{"formula": "Mo2TiSi2C5", "sg": "R3m, rhombohedral", "xc": "r2SCAN+SOC", "average DOS within approximately ±0.4 eV of the Fermi level [states/eV per atom]": 0.366}